Calculated properties

According to RPBE//rev-vdW-DF2, the net reaction Rh(CH2CHCH2)(CO)2(g) + 3HCOOH(g) = Rh(s) + 8CO(g) + (11/2)H2(g) (remark: this method missed its lab check, putting depositions too far uphill) has a reaction energy from total electronic energies of 7.62 eV, a Gibbs reaction energy at 200 °C, all gases at 1 bar each of 0.05 eV, a Gibbs reaction energy at 300 °C, all gases at 1 bar each of -1.22 eV and a Gibbs reaction energy at 400 °C, all gases at 1 bar each of -2.50 eV.
At the rev-vdW-DF2 level, the reaction 5 MoI4(g) + 16 SiH2I2(g) → Mo5Si3(s) + 13 SiI4(g) + 16 H2(g) (remark: this method missed its lab check, putting depositions too far uphill) shows a reaction energy from total electronic energies of -12.22 eV, a Gibbs reaction energy at 200 °C, all gases at 1 bar each of -14.34 eV, a Gibbs reaction energy at 300 °C, all gases at 1 bar each of -14.69 eV and a Gibbs reaction energy at 400 °C, all gases at 1 bar each of -15.06 eV.
At the RPBE//rev-vdW-DF2 level, the reaction 1/3 [CuCl]3(g) + 1/2 CH3CH2OH(g) → Cu(s) + 1/2 CH3CHO(g) + HCl(g) (remark: this method missed its lab check, putting depositions too far uphill) shows a reaction energy from total electronic energies of 0.38 eV, a Gibbs reaction energy at 200 °C, all gases at 1 bar each of -0.14 eV, a Gibbs reaction energy at 300 °C, all gases at 1 bar each of -0.22 eV and a Gibbs reaction energy at 400 °C, all gases at 1 bar each of -0.30 eV.
At the optB88-vdW//rev-vdW-DF2 level, the reaction Sc(N(CH3)2)3(g) + SiH3N(CH3)2(g) → ScSi(s) + 4 CH3NCH2(g) + 7/2 H2(g) (remark: this method missed its lab check, putting depositions too far uphill) shows a reaction energy from total electronic energies of 4.25 eV, a Gibbs reaction energy at 200 °C, all gases at 1 bar each of 0.10 eV, a Gibbs reaction energy at 300 °C, all gases at 1 bar each of -0.62 eV and a Gibbs reaction energy at 400 °C, all gases at 1 bar each of -1.34 eV.